At the r2SCAN level, an O vacancy in a sandwich of monoclinic ZrO₂(010) between TiN(001) electrodes (2.0 Å from the electrode's outer plane at interface 1, at a site bonded to 1 Ti + 2 Zr, 9.2×10¹³ per cm²) (remark: one site in one model; not checked against measurements) shows a scavenging energy to move this site's O into the electrode (negative if favourable) (on an inner site of the electrode's N in its middle plane, which is pushed towards the interface or into it) of 7.60 eV.